* C4H3BrO4 (space group No. 2): r2SCAN+rVV10 number of 2p electrons per carbon atom in filled states 2.2, VBM-referenced center of mass of the occupied C 2p partial DOS -5.09 eV, number of 1s electrons per hydrogen atom in filled states 0.5, VBM-referenced center of mass of the occupied H 1s partial DOS -6.64 eV, number of 2p electrons per oxygen atom in filled states 4.6, VBM-referenced center of mass of the occupied O 2p partial DOS -3.68 eV
* FeNbP (space group No. 62): r²SCAN number of 4d electrons per niobium atom in filled states 4.4, E_F-referenced center of mass of the occupied Nb 4d partial DOS -3.36 eV, number of 3d electrons per iron atom in filled states 7.0, E_F-referenced center of mass of the occupied Fe 3d partial DOS -2.03 eV, number of 3p electrons per phosphorus atom in filled states 3.6, E_F-referenced center of mass of the occupied P 3p partial DOS -5.61 eV
* AuBa5P (space group No. 11): r2SCAN+rVV10 number of 5p electrons per barium atom in filled states 6.0, E_F-referenced center of mass of the occupied Ba 5p partial DOS -14.38 eV, number of 5d electrons per gold atom in filled states 9.8, E_F-referenced center of mass of the occupied Au 5d partial DOS -4.58 eV, number of 3p electrons per phosphorus atom in filled states 5.0, E_F-referenced center of mass of the occupied P 3p partial DOS -1.94 eV
* C2H12Br4HgN2O (space group No. 11): r2SCAN+rVV10 number of 2p electrons per nitrogen atom in filled states 3.9, VBM-referenced center of mass of the occupied N 2p partial DOS -8.00 eV, number of 1s electrons per hydrogen atom in filled states 0.5, VBM-referenced center of mass of the occupied H 1s partial DOS -6.69 eV, number of 5d electrons per mercury atom in filled states 10, VBM-referenced center of mass of the occupied Hg 5d partial DOS -5.31 eV
* Mn3NiO8 (space group No. 166): r2SCAN+U+rVV10 number of 3d electrons per nickel atom in filled states 8.0, VBM-referenced center of mass of the occupied Ni 3d partial DOS -3.72 eV, number of 3d electrons per manganese atom in filled states 4.8, VBM-referenced center of mass of the occupied Mn 3d partial DOS -3.79 eV, number of 2p electrons per oxygen atom in filled states 4.8, VBM-referenced center of mass of the occupied O 2p partial DOS -2.88 eV
* Mg2RhIn2 (space group Ibam): r²SCAN number of 4d electrons per rhodium atom in filled states 8.7, E_F-referenced center of mass of the occupied Rh 4d partial DOS -2.35 eV, number of 5s electrons per indium atom in filled states 1.4, E_F-referenced center of mass of the occupied In 5s partial DOS -5.51 eV, number of 5p electrons per indium atom in filled states 2.5, E_F-referenced center of mass of the occupied In 5p partial DOS -2.82 eV
* BaCa2(CO3)2F2 (space group Cmcm): r²SCAN number of 2p electrons per fluorine atom in filled states 5.8, VBM-referenced center of mass of the occupied F 2p partial DOS -2.70 eV
* La2Ni4AlGe3 (space group P-4m2): r²SCAN number of 3p electrons per aluminum atom in filled states 2.2, E_F-referenced center of mass of the occupied Al 3p partial DOS -3.36 eV, number of 4s electrons per germanium atom in filled states 1.4, E_F-referenced center of mass of the occupied Ge 4s partial DOS -8.92 eV, number of 4p electrons per germanium atom in filled states 3.1, E_F-referenced center of mass of the occupied Ge 4p partial DOS -3.12 eV
* MgZn2Ga5 (space group Immm): r²SCAN number of 3d electrons per zinc atom in filled states 9.9, E_F-referenced center of mass of the occupied Zn 3d partial DOS -8.09 eV, number of 4s electrons per gallium atom in filled states 1.3, E_F-referenced center of mass of the occupied Ga 4s partial DOS -6.15 eV, number of 4p electrons per gallium atom in filled states 2.4, E_F-referenced center of mass of the occupied Ga 4p partial DOS -4.20 eV
* WIrTe4 (space group No. 8): r2SCAN+rVV10 number of 5p electrons per tellurium atom in filled states 4.1, VBM-referenced center of mass of the occupied Te 5p partial DOS -3.70 eV
* CrFr3F6 (space group No. 225): r2SCAN+U number of 3d electrons per chromium atom in filled states 3.9, VBM-referenced center of mass of the occupied Cr 3d partial DOS -1.85 eV, number of 2p electrons per fluorine atom in filled states 5.7, VBM-referenced center of mass of the occupied F 2p partial DOS -3.28 eV
* AlPdNiMg (space group No. 216): r²SCAN number of 3d electrons per nickel atom in filled states 9.0, E_F-referenced center of mass of the occupied Ni 3d partial DOS -1.77 eV, number of 4d electrons per palladium atom in filled states 9.5, E_F-referenced center of mass of the occupied Pd 4d partial DOS -3.97 eV, number of 3p electrons per aluminum atom in filled states 2.7, E_F-referenced center of mass of the occupied Al 3p partial DOS -3.51 eV